Simulation summary

compound	space group	system	theory	remark	magnetic moment per atom [μB/atom]	observed
MnReB8	P2/m	-	WC	-	0.1	-
Br3CoCs	P6_3/mmc	-	GGA-PBEsol	-	0.6	-
Cu2NiSnO4	P2/m	spins up-down-up-down	HSEsol	-	0.0	-
Mn3Fe2Pd	P3m1	on the lattice of Mn3Fe2Ni	r²SCAN	doubtful: a control may not isolate what it is meant to, or may not be quite as described	2.8	-
Al2CoCu4	I4mm	-	BEEF-vdW	-	0.2	-
Cu4FeS5	I-4	-	r²SCAN	doubtful	0.2	-
Ta2WMoCo8	P3m1	-	GGA-PBEsol	-	0.1	-
Co6BSnPb	F-43m	-	AM05	-	0.2	-
Co2Fe6MnNi	P4mm	-	GGA-PBEsol	-	2.0	-
Ag2BaMnSe4	I222	-	GGA-PBEsol	-	0.4	-
trichromium silicide	Fm-3m	-	LDA	-	0.2	-
Ir6MnMo	P-6m2	-	r²SCAN	not the ground state	0.4	-
CCrN2Ti2	Fmm2	-	r2SCAN+rVV10	-	0.0	-
chromium monocarbide	Fm-3m	-3% isotropic strain within the (001) plane	GGA-PBEsol	-	0.0	-
MnI2	C2/m	on the lattice of MnAt2	LDA	-	0.0	-
VCrPt6	P4/mmm	+1.5% biaxial strain in the (001) plane, other dimensions held	LDA	-	0.5	-
CoFeMnNi	Pmm2	using the MnFePtNi cell parameters	GGA-PBEsol	-	0.2	unstrained CoFeMnNi (fcc, Fm-3m): saturation moment per atom = 0.19 μB (as-cast, not at 0 K)
ErF8Li2Yb	I-4	-	r²SCAN	4f moments left out	0.2	-
spinel nickel orthogermanate	-	ε = +3% along [110], all other strain components zero	HSE	-	0.6	-
Pd2Co3In3	P-62m	-	MGGAC	-	0.7	-
AgGdOSe	P4/nmm	+4.5% isotropic strain within the (001) plane	r²SCAN	-	1.7	-
gadolinium(III) hydride	P6_3/mmc	+2% isotropic strain within the (0001) plane	r²SCAN	-	1.8	-
FePbTi	P6_3/mmc	-	optB88-vdW	not the ground state; doubtful	0.4	-
LiAgVF6	P312	-	OFR2	-	0.1	-
MnPd4Sc5	P4/mmm	in the ferromagnetic phase	WC	-	0.1	-
TiVPtS6	Cm	-3% biaxial strain in the (010) plane	PBEsol+SOC	-	0.1	-
CoFe5MnNi	Immm	-3% isotropic strain within the (001) plane	GGA-PBEsol	-	2.0	-
Au4Cr	I4/m	parallel magnetic moments	r²SCAN	-	0.8	-
USb	Pm-3m	-	GGA-PBEsol	-	1.4	-
BaFe2O5Y	P4/mmm	-	r²SCAN	-	1.0	-
Co2NiPd6	Fmmm	-0.75% isotropic strain within the (001) plane	GGA-PBEsol	-	0.7	-
EuO6SrTi2	I-42m	pressure: 2 GPa	r²SCAN	-	0.7	-